{"compound": "SnSSe (Se-Sn-S from the top) on SnS2 halfway between AbC AbC and AbC BcA stacking", "system": "stacking written from the bottom layer up, anion sites capitalized, lattice mismatch fully accommodated by strain", "method": "optB86b-vdW", "remark": "not checked against measurements; sensitive to the choice of valence shells", "energy relative to AbC AbC stacking [meV per unit cell]": 28.00, "interlayer spacing between the facing atomic planes [Å]": 3.088}
{"compound": "β-Si3N4(0001) surface with 6.0 NH2/nm² and 6.0 NH/nm²", "system": "reaction N-Ta(NH2)(NMe2)3* + NH3 → N-Ta(NH2)2(NMe2)2* + HNMe2 (co-reactant's ligand exchange; following N-H* + Ta(NMe2)5 → N-Ta(NMe2)4* + HNMe2 and then N-Ta(NMe2)4* + NH3 → N-Ta(NH2)(NMe2)3* + HNMe2; the grafted Ta is bonded to one NH of the surface), computational cell spanning 1.50 nm^2", "method": "transition-state theory on HSE06-D3(BJ)//r²SCAN+rVV10 with a ωB97M-V cluster correction", "remark": "r2SCAN+rVV10 missed its lab check on barriers", "log10 of the rate constant of crossing the barrier in s⁻¹ (from the adsorbed state, 300 °C)": 6.0, "log10 of the rate constant of crossing the barrier in s⁻¹ (from the adsorbed state, 400 °C)": 7.1}
{"compound": "shorted FeCAP made of (111)-oriented Pca21 HfO2 and Ru(0001) electrodes", "system": "6 cation planes thick, hcp Ru strained to fit the film, abrupt single-domain model, polarization counted from cubic fluorite, with 1/2 O added and 1/2 H added for each outermost cation at its top interface", "method": "r²SCAN+rVV10", "remark": "not checked against measurements; such voltages were far off in lab checks, mostly with the wrong sign", "built-in voltage (top electron barrier minus bottom, at zero displacement field) [V]": 0.22}
{"compound": "CHC–H bond-breaking step C2H2* → CHC* + H* on Al-terminated D023-ZrAl3(110)", "method": "harmonic transition-state theory on RPBE//rev-vdW-DF2", "log10 of the forward rate constant in s⁻¹ (200 °C)": -2.5, "log10 of the forward rate constant in s⁻¹ (300 °C)": 0.4, "log10 of the forward rate constant in s⁻¹ (400 °C)": 2.4, "log10 of the backward rate constant in s⁻¹ (300 °C, per site at unit coverages)": 6.3, "log10 of the reaction probability per collision from the gas (300 °C)": -0.9}